DFT results

| Crystal | Space group | Functional | Remark | Result |
|---|---|---|---|---|
| Na2Bi2O2SSe | P4mm | rVV10 | - | harmonic average of the effective mass of holes over crystal directions 0.848 m₀ |
| Ti2HgBr4 | C2/m | r²SCAN | doubtful: the gap is so narrow that the bands may be inverted | harmonic average of the effective mass of holes over crystal directions 1.587 m₀ |
| Ca2MgSe3 | P-3m1 | SCAN | - | harmonic average of the effective mass of holes over crystal directions 0.452 m₀ |
| AlGaSe3 | Cc | WC | - | harmonic average of the effective mass of holes over crystal directions 0.454 m₀ |
| AgAlTe2 | R-3m | GGA-PBEsol | doubtful: the gap is so narrow that the bands may be inverted | harmonic average of the effective mass of holes over crystal directions 0.381 m₀ |
| Mg3Cd4S5Se2 | R3m | GGA-PBEsol | - | harmonic average of the effective mass of holes over crystal directions 0.480 m₀; G_Hill 16.63 GPa; Young's modulus (Voigt–Reuss–Hill average) 45.42 GPa; elastic tensor component C11 80.80 GPa; elastic tensor component C12 48.65 GPa |
| KYSSe | R3m | GGA-PBEsol | - | harmonic average of the effective mass of holes over crystal directions 0.482 m₀ |
| KCdClBr2 | P21/m | r²SCAN | doubtful | harmonic average of the effective mass of holes over crystal directions 3.024 m₀ |
| Y2NBr3 | C2/m | r²SCAN | - | harmonic average of the effective mass of holes over crystal directions 2.934 m₀; largest normal-mode wavenumber at the simulation cell's Brillouin-zone center 588.2 1/cm |
| PdGa2F6 | Fm-3m | GGA-PBEsol | - | harmonic average of the effective mass of holes over crystal directions 1.862 m₀; G_Hill 6.97 GPa; Young's modulus (Voigt–Reuss–Hill average) 19.13 GPa; elastic tensor component C11 36.59 GPa; elastic tensor component C12 19.42 GPa; elastic tensor component C44 6.06 GPa |
| Al4PAsSb2 | P3m1 | r²SCAN | - | harmonic average of the effective mass of holes over crystal directions 0.288 m₀ |
| GaSbNAs | Pmn21 | r²SCAN | - | harmonic average of the effective mass of holes over crystal directions 0.528 m₀ |
| C2BiO3 | C2/m | DFT-LDA | - | harmonic average of the effective mass of holes over crystal directions 0.683 m₀ |
| Mg3ZnGe2O8 | R-3m | WC | doubtful | harmonic average of the effective mass of holes over crystal directions 1.358 m₀ |
| HgGaAlSeTe3 | P1 | GGA-PBEsol | - | harmonic average of the effective mass of holes over crystal directions 0.237 m₀; G_Hill 17.71 GPa; Young's modulus (Voigt–Reuss–Hill average) 44.70 GPa; Hill-averaged Poisson ratio 0.262; longitudinal wave velocity of the polycrystalline aggregate 3.026 km s⁻¹ |
| Ca3Al2GaSi2TaO14 | C2 | GGA-PBEsol | doubtful | harmonic average of the effective mass of holes over crystal directions 3.160 m₀ |
| AgCd2GaSe4 | I-4 | r²SCAN | - | harmonic average of the effective mass of holes over crystal directions 0.230 m₀ |
| Rb2CdO2 | I4/mmm | TM | - | harmonic average of the effective mass of holes over crystal directions 2.013 m₀ |
| Rb2ZrCl2I4 | C2/m | r²SCAN+D3(BJ)-ATM+SOC | doubtful | harmonic average of the effective mass of holes over crystal directions 1.647 m₀ |
| NaSr2LiCl6 | R3 | GGA-PBEsol | - | harmonic average of the effective mass of holes over crystal directions 1.450 m₀; G_Hill 9.43 GPa; Young's modulus (Voigt–Reuss–Hill average) 24.67 GPa; elastic tensor component C11 36.69 GPa; elastic tensor component C12 19.69 GPa |
| Cd4MgSe2Te3 | R3m | r²SCAN | - | harmonic average of the effective mass of holes over crystal directions 0.295 m₀ |
| Na2ThBr2I4 | C2/m | r²SCAN | doubtful | harmonic average of the effective mass of holes over crystal directions 1.778 m₀ |
| CaC4S4 | I41/amd | r²SCAN+D3(BJ) | doubtful | harmonic average of the effective mass of holes over crystal directions 1.798 m₀ |
| RbCdAlBr6 | P312 | r²SCAN | doubtful | harmonic average of the effective mass of holes over crystal directions 2.135 m₀ |
| Ag2GaBSSe3 | P1 | GGA-PBEsol | - | harmonic average of the effective mass of holes over crystal directions 0.704 m₀; G_Hill 23.53 GPa; Young's modulus (Voigt–Reuss–Hill average) 63.09 GPa; largest normal-mode wavenumber at the simulation cell's Brillouin-zone center 602.4 1/cm; mixing energy relative to Ag2B2SSe3 and Ag2Ga2SSe3 in the C2 structure -1.129 meV per atom; Hill-averaged Poisson ratio 0.340 |
| CsH2I | Pmmn | r²SCAN+D4 | doubtful | harmonic average of the effective mass of holes over crystal directions 1.781 m₀ |
| Ca2SCl2 | R-3m | r²SCAN+D3(BJ) | doubtful | harmonic average of the effective mass of holes over crystal directions 1.019 m₀ |
| CsNaTe | P-6m2 | r²SCAN | - | harmonic average of the effective mass of holes over crystal directions 0.779 m₀ |
| AgCu2AsS4 | Pmn21 | r²SCAN | doubtful | harmonic average of the effective mass of holes over crystal directions 0.299 m₀ |
| Mg2Zn3S2Te3 | R3m | r²SCAN | - | harmonic average of the effective mass of holes over crystal directions 0.329 m₀ |
| Sn4PN7 | R3 | optB88-vdW | doubtful | harmonic average of the effective mass of holes over crystal directions 0.511 m₀ |
| Cs2Hg3Hf2S8 | P-1 | r²SCAN | doubtful | harmonic average of the effective mass of holes over crystal directions 3.262 m₀ |